| compound | system | theory | remark | result |
|---|---|---|---|---|
| indium zinc oxide (amorphous, 5 In per 1 Zn) | 102 O atoms, defect-free, melt-quenched sample 7 | r2SCAN | not checked against measurements; a learned potential made the glass | initial-state ΔBE(O 1s), avg. of the 6 atoms bonded to 2 In + 1 Zn vs. avg. of all O -0.20 eV; initial-state ΔBE(O 1s), avg. of the 8 atoms bonded to 2 In + 2 Zn vs. avg. of all O 0.18 eV; initial-state ΔBE(O 1s), avg. of the 22 atoms bonded to 3 In vs. avg. of all O -0.22 eV; initial-state ΔBE(O 1s), avg. of the 26 atoms bonded to 3 In + 1 Zn vs. avg. of all O -0.02 eV; initial-state ΔBE(O 1s), avg. of the 38 atoms bonded to 4 In vs. avg. of all O 0.15 eV |
| gallium zinc oxide (amorphous, 5 Ga per 1 Zn) | 12 O atoms (those within 4 Å of the defect) at an O vacancy holding one H (charge +1; as H on metal; the missing O was bonded to 3 Ga; nearest metals Ga at 1.7 Å, Ga at 1.8 Å, Ga at 2.6 Å, Ga at 3.3 Å and Ga at 3.4 Å) | r2SCAN | not checked against measurements; a learned potential made the glass; includes a lasting rearrangement of the glass; without the cell's charged background, about 0.2 eV higher per unit of positive charge | mean initial-state ΔE_B(O 1s) relative to the same atoms with no defect 0.16 eV |
| a-InGaZnO (In:Ga:Zn = 3:2:1) | 13 non-hydroxyl O atoms (those within 4 Å of the defect) at interstitial H (charge +1; as a hydroxyl; nearest metals Zn at 2.4 Å, In at 2.5 Å, Zn at 2.5 Å, Ga at 2.6 Å and Zn at 2.7 Å) | r2SCAN | not checked against measurements; a learned potential made the glass; without the cell's charged background, about 0.2 eV higher per unit of positive charge | mean initial-state ΔE_B(O 1s) relative to the same atoms with no defect 0.17 eV |